Simulation summary

CoIn4 intermetallic (space group Ccce, #68), with the lattice vectors of CoSn4 by hybrid DFT (HSE06) (remark: doubtful) => net moment 0.36 μB per atom
scandium yttrium aluminum nitride (ScYAlN3) (space group P-3m1, #164) by DFT (r2SCAN) => density 4.925 g/cm³, mean distance to the nearest neighbour 2.228 Å, lattice constant a 3.192 Å, lattice constant c 15.51 Å, mean distance from the Y site to its 6 nearest neighbours 2.353 Å
cadmium zinc sulfide (Cd3ZnS4) (space group P3m1, #156) by DFT (r2SCAN) => lattice constant a 4.061 Å, lattice constant c 13.39 Å, density 4.611 g/cm³, mean distance to the nearest neighbour 2.463 Å
WV2 (space group Fd-3m) by hybrid DFT (HSE06) => density of states within about 0.2 eV of the Fermi level 0.386 states/eV per atom, shear modulus (Hill average) 104.2 GPa, Young's modulus (Hill average) 276.1 GPa, elastic constant C11 407.5 GPa, elastic constant C12 189.5 GPa, elastic constant C44 101.2 GPa
iron tantalum oxide (FeTaO4) (space group I-4m2, #119), -2.4% isotropic strain within the (001) plane by DFT (r2SCAN) (remark: doubtful: the result may have an error that comes from the set-up or the analysis) => largest spin moment on one atom 3.919 μB [observed: unstrained FeTaO4 (P42/mnm): ordered moment 2.96 μB (for Fe, 77 K)]
ZrIrAuZn intermetallic (space group I-4m2, #119) by DFT (r2SCAN) => volume 16.4 Å³ per atom
Hg2Pb2Se3Te (space group R3m, #160) by revTPSS => calculated smallest direct gap 0.573 eV
BaMgAu2Al2 intermetallic (space group P-3m1, #164) by DFT (PBEsol) => volume 22.7 Å³ per atom